Formula, Space group, System, Theory, Result
ZnRhY, P31m, "neutral antisite zinc on the yttrium sublattice, 27-atom cell, from the pure elements", r²SCAN, energy of formation 1.91 eV
In2AuNi2(1 0 0) surface, P4/mbm, 3.4 Å film, PET-OMat-S (machine-learned potential), specific surface energy 1.16 J/m^2
Sc5As4Se, I4/m, -, PBEsol, lowest optical phonon frequency at Γ (imaginary shown as negative) 107.2 cm-1
NiY2F8(0 0 1) surface, C2/m, 8.6 Å film, PBEsol, specific surface energy 0.65 J/m^2
CuIr(1 0 0) surface, C2/m, 4.3 Å film, MS-B86bl, electron work function 5.12 eV
Y2La2Ge2O(1 0 0) surface, I4/mmm, 6.8 Å film, HSE06, electron work function 3.16 eV
NiPtFe4, -, "(110)-oriented slab, about 8 Å thick (on the ordered crystal's own axes), with Co for the outermost Fe", HSE06, calculated band gap 0.00 eV
Ti2N, P-3m1, "neutral nitrogen-site vacancy, 27-atom cell", r²SCAN, average DOS within approximately ±0.4 eV of the Fermi level 0.760 states/eV per atom
PdIrCa6Sr2, Fm-3m, "neutral nitrogen interstitial, 40-atom cell, from the pure elements", PBEsol, energy of formation -1.66 eV
wurtsalt ZrZnN2(11-20) surface, -, 8.2 Å film, r²SCAN, calculated minimum direct band gap 2.538 eV
SnCuScSe2Te(0 1 0) surface, Cmcm, 13.4 Å film, PET-OMat-S (machine-learned potential), specific surface energy 0.11 J/m^2
Ag2Sr2Ge(0 1 0) surface, C2/c, 6.0 Å film, rev-vdW-DF2, electron work function 2.81 eV